Computed values

* Ga2NTi6 [P4/mmm], neutral B interstitial (B_i), supercell of 36 atoms: HSE12s DOS within ~0.4 eV of EF 0.662 states/eV per atom
* CPdTa2 [R-3m], neutral N interstitial (N_i), supercell of 28 atoms: PBEsol DOS within ~0.4 eV of EF 0.501 states/eV per atom
* Cr [Im-3m], substitutional Sb impurity (SbCr), substitution level 1/32: PBEsol DOS within ~0.4 eV of EF 0.753 states/eV per atom
* C6NbTa2W3 [Cm], substitutional Hf impurity at the W site (HfW) (site 2 of 3), substitution level 1/6: MS-PBEl DOS within ~0.4 eV of EF 0.530 states/eV per atom
* NiCoAl5 [P4/mmm]: MS2 DOS within ~0.4 eV of EF 0.339 states/eV per atom
* LiBaNb2O6 [P4/mmm]: r2SCAN DOS within ~0.4 eV of EF 0.177 states/eV per atom
* BiPtSb [P213], neutral Bi-on-Pt antisite (BiPt), supercell of 24 atoms: LDA DOS within ~0.4 eV of EF 0.388 states/eV per atom
* FOV [P41212]: LDA DOS within ~0.4 eV of EF 0.678 states/eV per atom, near-EF spin polarization 99.99 %, largest atomic spin magnetic moment 2.133 μ_B
* In2Ir3Zr2 [R-3m], neutral Ir vacancy (VIr) (11-fold site), supercell of 28 atoms: PBEsol DOS within ~0.4 eV of EF 0.404 states/eV per atom
* AlOY3 [Pm-3m], substitutional Lu impurity at the Y site (LuY), substitution level 1/24: PBEsol DOS within ~0.4 eV of EF 0.541 states/eV per atom
* NiSb3Zr5 [P63/mcm], substitutional Co impurity at the Ni site (CoNi), dopant: Co, 25%: PBEsol DOS within ~0.4 eV of EF 0.681 states/eV per atom
* BaMg2AuAg [I4mm], K substituting for Ba, 1 in 5: HSEsol DOS within ~0.4 eV of EF 0.433 states/eV per atom